* isolated Cs⁰–La⁰ atom pair, lowest electronic state found, spin-unrestricted: scalar-relativistic r2SCAN expectation value of the S² operator with the atoms 0.8 Å apart 6.04, expectation value of the S² operator with the atoms 0.9 Å apart 2.01, expectation value of the S² operator with the atoms 1 Å apart 2.01, expectation value of the S² operator with the atoms 1.1 Å apart 2.01, expectation value of the S² operator with the atoms 1.2 Å apart 2.00, expectation value of the S² operator with the atoms 1.3 Å apart 6.01
* isolated As⁰–Zr⁰ atom pair, lowest electronic state found, spin-unrestricted: scalar-relativistic r2SCAN expectation value of the S² operator with the atoms 0.3 Å apart 0.76, expectation value of the S² operator with the atoms 0.35 Å apart 0.81, expectation value of the S² operator with the atoms 0.4 Å apart 0.75, expectation value of the S² operator with the atoms 0.45 Å apart 0.75, expectation value of the S² operator with the atoms 0.5 Å apart 0.75, expectation value of the S² operator with the atoms 0.6 Å apart 0.75
* isolated Ni⁰–Tc⁰ atom pair, lowest electronic state found, spin-unrestricted: scalar-relativistic r2SCAN expectation value of the S² operator with the atoms 0.3 Å apart 3.75, expectation value of the S² operator with the atoms 0.35 Å apart 3.75, expectation value of the S² operator with the atoms 0.4 Å apart 3.75, expectation value of the S² operator with the atoms 0.45 Å apart 3.76, expectation value of the S² operator with the atoms 0.5 Å apart 3.76, expectation value of the S² operator with the atoms 0.6 Å apart 3.77
* isolated N⁰–Re⁰ atom pair, lowest electronic state found, spin-unrestricted: scalar-relativistic r2SCAN expectation value of the S² operator with the atoms 1.1 Å apart 2.01, expectation value of the S² operator with the atoms 1.2 Å apart 2.01, expectation value of the S² operator with the atoms 1.3 Å apart 1.00, expectation value of the S² operator with the atoms 1.4 Å apart 1.00, expectation value of the S² operator with the atoms 1.5 Å apart 1.00